First-principles data

Q: What does ωB97M-V//ωB97X-D3(BJ) give for gaseous WCl5(thf) (name: pentachloro(tetrahydrofuran)tungsten)?
A: The energy change on structural relaxation of the cation after vertical ionization is -0.19 eV and the ΔE for anion relaxation from the neutral equilibrium structure is -0.27 eV.

Q: What does ωB97M-V//ωB97X-D3(BJ) give for gaseous Fe(OAc)3 (name: tris(acetato)iron)?
A: The energy change on structural relaxation of the cation after vertical ionization is -0.81 eV and the ΔE for anion relaxation from the neutral equilibrium structure is -0.60 eV.

Q: What does ωB97M-V//ωB97X-D3(BJ) give for gaseous Cu(nacnac)(C2H4) (name: (N,N'-dimethyl-2,4-pentanediiminato)(ethylene)copper)?
A: The energy change on structural relaxation of the cation after vertical ionization is -0.11 eV.